Calculated properties

Lu3SeSF5 in No. 160 was studied in HSE, where its calculated min. direct gap equals 3.33 eV.

Within r²SCAN, Li7RuO6 in No. 146 is found to have a calculated min. direct gap of 1.54 eV.

LiSi2N3 in No. 36 was studied in HSE, where its calculated min. direct gap equals 6.99 eV, its crystal density equals 3.02 g/cm3 and its energy relative to competing phases equals -106 meV/atom.

Dy2SeS2 in Immm was studied in HSE (remark: 4f levels left out), where its calculated min. direct gap equals 2.97 eV.

MgVO2(OH)2 in No. 14 was studied in HSE, where its calculated min. direct gap equals 2.64 eV.

ZrBr2 in No. 160 was studied in HSE, where its calculated min. direct gap equals 1.91 eV.

Within HSE, TiSiO4 in No. 44 is found to have a calculated min. direct gap of 5.84 eV, a crystal density of 1.71 g/cm3 and an energy relative to competing phases of 44 meV/atom.

Within GGA-PBE, NaOCN in No. 198 is found to have a calculated min. direct gap of 4.55 eV.

K2MoO4 in No. 88 was studied in HSE, where its calculated min. direct gap equals 6.11 eV.

Within r2SCANh, Hg2Mo2O7 in No. 2 is found to have a calculated min. direct gap of 3.21 eV, a calculated band gap in the presence of spin-orbit coupling of 3.21 eV, a crystal density of 7.03 g/cm3 and an energy relative to competing phases of 17 meV/atom.

Cs2CaCl4 in No. 139 was studied in HSE, where its calculated min. direct gap equals 6.53 eV.

Within r2SCANh, Mg5CdS6 in P-3m1 is found to have a calculated min. direct gap of 3.62 eV, a crystal density of 3.27 g/cm3 and an energy relative to competing phases of 24 meV/atom.

Within r2SCAN+rVV10, Bi2ZnTiO6 in I4mm is found to have a calculated min. direct gap of 2.87 eV.

Within HSE, CsTlCl2 in No. 74 is found to have a calculated min. direct gap of 3.49 eV.

Within HSE, KBe2H5 in No. 183 is found to have a calculated min. direct gap of 4.63 eV, a crystal density of 1.19 g/cm3 and an energy relative to competing phases of 20 meV/atom.

PtSnTe in P213 was studied in HSE, where its calculated min. direct gap equals 0.53 eV.

Li2AuCl3 in No. 13 was studied in r2SCANh, where its calculated min. direct gap equals 3.72 eV, its calculated band gap in the presence of spin-orbit coupling equals 3.39 eV, its crystal density equals 4.50 g/cm3 and its energy relative to competing phases equals 17 meV/atom.

Within HSE, Rb2LiScSb2 in No. 49 is found to have a calculated min. direct gap of 1.49 eV.

NaYHf2O6 in No. 44 was studied in r²SCAN, where its calculated min. direct gap equals 4.95 eV.

Within HSE, LiAlTe2 in P41212 is found to have a calculated min. direct gap of 3.19 eV.

CsK2Sb in Fm-3m was studied in HSE, where its calculated min. direct gap equals 1.61 eV. In experiments on CsK2Sb (Fm-3m), the band gap is 1.0 eV.

Within r2SCAN0, elpasolite K2NaScF6 is found to have a calculated min. direct gap of 10.55 eV, a crystal density of 2.91 g/cm3 and an energy relative to competing phases of -26 meV/atom.

Ba3Pb3V4O16 in No. 1 was studied in r²SCAN, where its calculated min. direct gap equals 3.69 eV.

Within HSE, Ba2TbSbO6 in No. 225 (remark: 4f levels left out) is found to have a calculated min. direct gap of 5.76 eV.

KLi2Bi in Fm-3m was studied in r²SCAN, where its calculated min. direct gap equals 1.26 eV.

CsCoF4 in No. 63 was studied in r2SCAN+U, where its calculated min. direct gap equals 2.79 eV.

Cu2Mg2O5 in No. 2 was studied in r2SCAN+rVV10, where its calculated min. direct gap equals 0.88 eV.

Within HSE, Ca4Al2Si2O11 in No. 5 is found to have a calculated min. direct gap of 6.57 eV.

Ba2LuAlO5 in P63/mmc was studied in HSE, where its calculated min. direct gap equals 3.77 eV, its crystal density equals 6.06 g/cm3 and its energy relative to competing phases equals 16 meV/atom.

Within r²SCAN, Ba3Zn2F10 in No. 139 (no spin) is found to have a calculated min. direct gap of 4.95 eV.

Within HSE, CsPbBiF6 in No. 46 is found to have a calculated min. direct gap of 4.97 eV.

CuInAs2S6 in No. 159 was studied in HSE, where its calculated min. direct gap equals 1.94 eV.